Computed values

r²SCAN+rVV10 predicts that SrB2Br8 (space group C2/c) has a mean Sr Bader volume of 19.2 Å^3, a mean B Bader volume of 4.5 Å^3 and a mean Br Bader volume of 36.9 Å^3.
r2SCAN gives Sc3NiB7 (space group Cmcm) a mean Sc Bader volume of 9.7 Å^3, a mean Ni Bader volume of 9.8 Å^3 and a mean B Bader volume of 9.8 Å^3.
r2SCAN gives La2Au3ZnSn4 (space group P-4m2) a mean La Bader volume of 24.4 Å^3, a mean Au Bader volume of 26.7 Å^3, a mean Zn Bader volume of 17.4 Å^3 and a mean Sn Bader volume of 23.7 Å^3.
r2SCAN predicts that OsMg$_2$Li$_3$O$_6$ (space group C2/m, No. 12) has a mean Li Bader volume of 3.0 Å^3, a mean Mg Bader volume of 4.4 Å^3, a mean Os Bader volume of 10.6 Å^3 and a mean O Bader volume of 13.7 Å^3.
r²SCAN+rVV10 predicts that BiLa$_5$S$_4$ (space group C2/m, No. 12) has a mean La Bader volume of 23.3 Å^3, a mean Bi Bader volume of 41.2 Å^3 and a mean S Bader volume of 28.9 Å^3.
r²SCAN+rVV10 gives Rb$_7$O$_2$Br$_3$ (space group I4/mmm, No. 139) a mean Rb Bader volume of 29.2 Å^3, a mean O Bader volume of 19.8 Å^3 and a mean Br Bader volume of 49.6 Å^3.
r2SCAN predicts that ZnIrNiTa (space group I$\bar{4}$m2, No. 119) has a mean Ta Bader volume of 12.7 Å^3, a mean Ni Bader volume of 12.1 Å^3, a mean Ir Bader volume of 19.5 Å^3 and a mean Zn Bader volume of 11.2 Å^3.
r²SCAN+U gives Co$_2$FrF$_6$ (space group Imma, No. 74) a mean Fr Bader volume of 40.4 Å^3, a mean Co Bader volume of 8.1 Å^3 and a mean F Bader volume of 14.1 Å^3.
r2SCAN predicts that Rh$_2$Ge (space group Pnma, No. 62) has a mean Rh Bader volume of 15.0 Å^3 and a mean Ge Bader volume of 11.7 Å^3.
r2SCAN predicts that Li$_6$Rb$_5$B$_{11}$O$_{22}$ (space group C2, No. 5) has a mean Rb Bader volume of 27.0 Å^3, a mean Li Bader volume of 3.1 Å^3, a mean B Bader volume of 1.5 Å^3 and a mean O Bader volume of 16.8 Å^3.
r2SCAN gives WHfSrO$_6$ (space group P$\bar{3}$1c, No. 163) a mean Sr Bader volume of 17.8 Å^3, a mean Hf Bader volume of 10.1 Å^3, a mean W Bader volume of 8.6 Å^3 and a mean O Bader volume of 15.7 Å^3.
r2SCAN gives CuPd$_{15}$Mg$_4$ (space group P4/mmm, No. 123) a mean Mg Bader volume of 5.3 Å^3, a mean Pd Bader volume of 17.8 Å^3 and a mean Cu Bader volume of 11.3 Å^3.